With HLE17, we obtain for Co6Al2BC in R-3m, rhombohedral a mean density of states in a window of roughly ±0.4 eV centred on EF of 0.513 states/eV per atom, a spin polarization P close to the Fermi level of -13.77 % and a maximum site-projected spin moment of 0.941 Bohr magnetons.

Calculations on Nb2Pd2GeSi in Pmc2_1, orthorhombic with AM05 yield a mean density of states in a window of roughly ±0.4 eV centred on EF of 0.578 states/eV per atom.

With r²SCAN, we obtain for NiVO4 in P2/c, monoclinic (constrained to the FeVO4 lattice) a mean density of states in a window of roughly ±0.4 eV centred on EF of 0.410 states/eV per atom, a spin polarization P close to the Fermi level of 60.52 % and a maximum site-projected spin moment of 1.097 Bohr magnetons.

Calculations on CsUTiTe5 in Pmma, orthorhombic with AM05 yield a mean density of states in a window of roughly ±0.4 eV centred on EF of 0.996 states/eV per atom, a spin polarization P close to the Fermi level of 60.87 % and a maximum site-projected spin moment of 1.720 Bohr magnetons.

With r²SCAN, we obtain for Sr2HfBiO6 in P2_1/c, monoclinic a mean density of states in a window of roughly ±0.4 eV centred on EF of 0.213 states/eV per atom.

Calculations on Mg4La2AuAg in Amm2, orthorhombic (ordered Amm2 structure with 67% unlike-atom pairs) with MS-PBEl yield a mean density of states in a window of roughly ±0.4 eV centred on EF of 0.630 states/eV per atom.

Calculations on ReWCr10 in P-1 (+3% biaxial strain in the (001) plane) with GGA-PBEsol yield a mean density of states in a window of roughly ±0.4 eV centred on EF of 0.936 states/eV per atom, an energy relative to the unstrained structure of 32.06 meV/atom and an average in-plane stress (tensile positive) of 13.50 GPa.

Calculations on Cr5Al2CN2 in R-3m (spins ferromagnetic) with GGA-PBEsol yield a mean density of states in a window of roughly ±0.4 eV centred on EF of 0.842 states/eV per atom, a spin polarization P close to the Fermi level of 29.90 % and a maximum site-projected spin moment of 1.931 Bohr magnetons.

With LDA, we obtain for Pt4SiGe in Pmn21 a mean density of states in a window of roughly ±0.4 eV centred on EF of 0.203 states/eV per atom.

Calculations on PbSn2HgTe4 in Imma, orthorhombic (ordered Imma structure with 46% unlike-atom pairs) with r²SCAN yield a mean density of states in a window of roughly ±0.4 eV centred on EF of 0.338 states/eV per atom and an energy relative to the ordered P2/m structure of -0.110 meV/atom.

Calculations on K2LiYb3S6 in C2/m, monoclinic with HSE06 (remark: doubtful: a missing or small moment may come from starting with too little spin, or none) yield a mean density of states in a window of roughly ±0.4 eV centred on EF of 0.588 states/eV per atom.

Calculations on RhNiPt2Al4 in Imm2, orthorhombic (ε_[010] = -0.8%, uniaxial) with HSEsol yield a mean density of states in a window of roughly ±0.4 eV centred on EF of 0.317 states/eV per atom.

Calculations on Pt6Zn3Al2Ga in Cmmm with vdW-DF yield a mean density of states in a window of roughly ±0.4 eV centred on EF of 0.265 states/eV per atom.

Calculations on CrZr2NbN4 in I-4m2, tetragonal (AFM, alternating (001) planes) with GGA-PBEsol yield a mean density of states in a window of roughly ±0.4 eV centred on EF of 0.394 states/eV per atom, a maximum site-projected spin moment of 2.624 Bohr magnetons and an energy relative to the FM-initialized state of -51.59 meV per Cr atom.

Calculations on Sc5HfN5 in C2/m, monoclinic (3 GPa) with mBEEF yield a mean density of states in a window of roughly ±0.4 eV centred on EF of 0.279 states/eV per atom.

With r²SCAN, we obtain for MoTi3NiSi7 in Pmm2, orthorhombic a mean density of states in a window of roughly ±0.4 eV centred on EF of 0.518 states/eV per atom.

Calculations on Ruddlesden–Popper Sr3V2O7 in I4/mmm (at 4.5 GPa) with LAK yield a mean density of states in a window of roughly ±0.4 eV centred on EF of 0.321 states/eV per atom, a spin polarization P close to the Fermi level of 95.58 % and a maximum site-projected spin moment of 1.004 Bohr magnetons.

Calculations on Fe5Co3B8 in Cm, monoclinic with OFR2 (remark: doubtful: the average over energy may be far from the value at the Fermi level itself, and can even change the other way) yield a mean density of states in a window of roughly ±0.4 eV centred on EF of 0.607 states/eV per atom.

With r2SCAN+D3(BJ), we obtain for InBi4Se7 in P-3m1, trigonal (biaxially strained by +2% in the (0001) plane) (remark: doubtful: the average over energy may be far from the value at the Fermi level itself, and can even change the other way) a mean density of states in a window of roughly ±0.4 eV centred on EF of 0.245 states/eV per atom.

Calculations on Nb4Ni3Rh5 in Pm, monoclinic (constrained to the Nb4Co5Ni3 lattice) with r²SCAN yield a mean density of states in a window of roughly ±0.4 eV centred on EF of 0.914 states/eV per atom.

Calculations on NbRu6Si5 in Cmmm, orthorhombic with HSE06 yield a mean density of states in a window of roughly ±0.4 eV centred on EF of 0.391 states/eV per atom.

Calculations on Ag8In3Sn in R3m, rhombohedral with TASK yield a mean density of states in a window of roughly ±0.4 eV centred on EF of 0.312 states/eV per atom.

Calculations on CrBi4Te7 in C2/m, monoclinic with MS-B86bl yield a mean density of states in a window of roughly ±0.4 eV centred on EF of 0.251 states/eV per atom, a spin polarization P close to the Fermi level of 56.80 % and a maximum site-projected spin moment of 3.652 Bohr magnetons.

Calculations on Nb5CrC3N3 in P3m1, trigonal with r²SCAN yield a mean density of states in a window of roughly ±0.4 eV centred on EF of 0.438 states/eV per atom.

Calculations on CuSn2O3 in P4mm, tetragonal (uniaxially strained by +1.5% along [110], zero transverse strain) with r2SCAN+D3(BJ) yield a mean density of states in a window of roughly ±0.4 eV centred on EF of 0.255 states/eV per atom, an energy relative to the unstrained structure of 1.963 meV/atom and an axial stress under uniaxial loading (tensile positive) of 2.979 GPa.

Calculations on Co6Pd2Sn3Sb in Pmm2, orthorhombic with HSE06 yield a mean density of states in a window of roughly ±0.4 eV centred on EF of 0.265 states/eV per atom, a spin polarization P close to the Fermi level of -9.25 % and a maximum site-projected spin moment of 1.904 Bohr magnetons.

Calculations on HfTiRh6In4 in Amm2 (+2% biaxial strain in the (001) plane) with GGA-PBEsol yield a mean density of states in a window of roughly ±0.4 eV centred on EF of 0.448 states/eV per atom, an energy relative to the unstrained structure of 8.251 meV/atom and an average in-plane stress (tensile positive) of 4.220 GPa.

With HSE06, we obtain for Y2Cu4Bi5 in I4/mmm, tetragonal (constrained to the Y2Cu4Sb5 lattice) a mean density of states in a window of roughly ±0.4 eV centred on EF of 0.244 states/eV per atom.

Calculations on Ni6Al5Si in Cmmm, orthorhombic with r²SCAN yield a mean density of states in a window of roughly ±0.4 eV centred on EF of 0.376 states/eV per atom, a polycrystalline shear modulus in the Voigt-Reuss-Hill approximation of 79.76 GPa, a Hill-averaged Young's modulus of 208.8 GPa, a νH of 0.309, a speed of sound (longitudinal, polycrystalline) of 6.837 km/s and an isotropic aggregate VS of 3.596 km/s.

Calculations on PbRuO3 in P6_3/mmc, hexagonal with r²SCAN yield a mean density of states in a window of roughly ±0.4 eV centred on EF of 0.639 states/eV per atom.

With LAK, we obtain for HgScAu in P-62m, hexagonal a mean density of states in a window of roughly ±0.4 eV centred on EF of 0.633 states/eV per atom.

Calculations on Ir2Ga5 in C2/c, monoclinic (ε_[010] = -3%, uniaxial) with OFR2 yield a mean density of states in a window of roughly ±0.4 eV centred on EF of 0.183 states/eV per atom.